Zr(Hf) in tetragonal HfTiCu₃ (P4/nmm) (1-in-8 replacement) was studied in DFT (r2SCAN), where its unit cell dimension a equals 3.195 Å, its unit-cell parameter c equals 14.29 Å, its average nearest-neighbor distance at the 10-coordinate dopant site equals 2.761 Å and its relative change in volume per atom equals 0.198 %. Within DFT (PBEsol), Au substituting for Ni (site 2 of 2) in Pt2Ni3Cu5 (P-6m2) (16.7% Au) is found to have a unit cell dimension a of 2.621 Å, a unit-cell parameter c of 20.89 Å, an average nearest-neighbor distance at the 12-coordinate dopant site of 2.686 Å and a relative change in volume per atom of 3.046 %. Cd(Sn) in orthorhombic Y₅Ga₂Sn (Fmmm) (1-in-4 replacement) was studied in DFT (r2SCAN), where its unit cell dimension a equals 11.02 Å, its b-axis length equals 11.02 Å, its unit-cell parameter c equals 14.11 Å, its average nearest-neighbor distance at the 10-coordinate dopant site equals 3.303 Å and its relative change in volume per atom equals 0.249 %. monoclinic Sc₂InGa₂N₅ (C2/m) was studied in DFT (r2SCAN), where its unit cell dimension a equals 9.784 Å, its b-axis length equals 4.508 Å, its unit-cell parameter c equals 6.960 Å, its theoretical density equals 6.263 g/cm³, its mean nearest-neighbor separation equals 2.125 Å and its interaxial angle β in the conventional cell equals 134.3 deg. rhombohedral ordered Ga₀.₈₇₅Al₀.₁₂₅As (R3) was studied in DFT (r2SCAN), where its unit cell dimension a equals 9.851 Å and its unit-cell parameter c equals 24.11 Å. Sn(Bi) in tetragonal SrZnBiF (P4/nmm) (1-in-8 replacement) was studied in DFT (r2SCAN), where its unit cell dimension a equals 4.332 Å, its unit-cell parameter c equals 9.685 Å, its average nearest-neighbor distance at the 4-coordinate dopant site equals 2.703 Å and its relative change in volume per atom equals -0.234 %. Within DFT (r2SCAN), monoclinic Ba₂Pd₆SnSb (C2/m) is found to have a unit cell dimension a of 12.92 Å, a b-axis length of 5.769 Å and a unit-cell parameter c of 8.763 Å. tetragonal Ga₆PAs₅ (P4̄m2) was studied in DFT (r2SCAN), where its unit cell dimension a equals 3.982 Å and its unit-cell parameter c equals 16.89 Å. VF3 (Pm-3m) was studied in DFT (r2SCAN), where its unit cell dimension a equals 3.845 Å. Sr2Pd (Pnma) was studied in DFT (r2SCAN), where its unit cell dimension a equals 8.366 Å, its b-axis length equals 4.794 Å, its unit-cell parameter c equals 9.799 Å, its theoretical density equals 4.761 g/cm³, its mean nearest-neighbor separation equals 3.203 Å and its closest atom–atom distance equals 3.113 Å. Au substituting for Nb in Li3NbO4 (I-43m) (1 in 4) was studied in hybrid DFT (HSE06), where its unit cell dimension a equals 8.397 Å, its average nearest-neighbor distance at the 3-coordinate dopant site equals 1.964 Å and its relative change in volume per atom equals 0.305 %. monoclinic LaNi₂O₄ (C2/c) was studied in DFT (r2SCAN), where its unit cell dimension a equals 8.189 Å, its b-axis length equals 9.688 Å and its unit-cell parameter c equals 5.793 Å.